formula & space group & case & functional & net moment [μB per atom] \\
\hline
monoclinic FeAl2B6 & C2/m & - & PW91 & 0.24 \\
hexagonal Cs4V2O7 & P63/mmc & - & PBE+U & 0.00 \\
orthorhombic CuFeMnO4 & Cmcm & - & PBE+U & 0.28 \\
rhombohedral MnCo3Ni & R3m & at a pressure of 4 GPa & PBEsol & 0.84 \\
monoclinic FeCoB2 & P21/m & -1% isotropic strain within the (100) plane & PBEsol & 0.25 \\
cubic Rb3CrF6 & Fm-3m & - & PBE+U & 0.30 \\
cubic FeMo & Pm-3m & - & r2SCAN & 1.07 \\
monoclinic VCl2 (vanadium dichloride) & C2/m & +2.25% isotropic strain within the (001) plane & PBE+rVV10L & 0.00 \\
tetragonal CoCu2 & I4/mmm & applied [001]–[100] shear of +1.2% & PBEsol & 0.52 \\
brucite-type H2NiO2 & - & at a pressure of 1 GPa & rev-vdW-DF2 & 0.40 \\
tetragonal FeNiO2 & P4/mmm & - & HSE06 & 1.50 \\
orthorhombic Fe2PtNi & Pmmm & - & r2SCAN+rVV10 & 1.75 \\